- α2-Ti$_3$Ga, Va$_{\mathrm{Ti}}^{×}$ defect, 24-atom cell, Ti-rich: r²SCAN+D3(BJ) formation energy 2.21 eV
- MnFe$_2$Ni in P4/mmm: LDA (remark: doubtful) elastic constant C11 526.5 GPa, elastic constant C12 66.52 GPa, elastic constant C13 197.1 GPa, elastic constant C33 371.7 GPa, elastic constant C44 193.5 GPa, Poisson's ratio (Hill average) 0.270
- SnSSe in P3m1, two-dimensional structure, 1 layer: PBE+D3(BJ) cleavage energy 0.34 J/m²
- CsGeBr2Cl in Cm, (010) surface, 16.0 Å film: rSCAN (remark: doubtful: it includes the strain energy of another functional's geometry) surface energy 0.09 J/m²
- (0001)-oriented Fe$_2$S$_3$ surface in R$\bar{3}$c, 11.7 Å film: PBE (remark: doubtful) surface energy 1.14 J/m²
- ScInN$_2$ in R$\bar{3}$m, Ti$_{\mathrm{Sc}}$ defect, 1 in 7: PBEsol (remark: doubtful: the moment doesn't fit the electron count, so bands are partly filled on this k-mesh) net spin moment of the cell 0.555 μB, largest spin moment on one atom 0.334 μB
- 1T-HfS$_2$ in P$\bar{3}$m1, two-dimensional structure, 2 layers: optB88-vdW electron affinity 5.39 eV
- brookite (TiO$_2$), (0 1 0) facet, 13.9 Å film: HSE06 calculated band gap 3.77 eV; vs measured: bulk TiO2 (brookite, Pbca): band gap 3.2 eV (direct)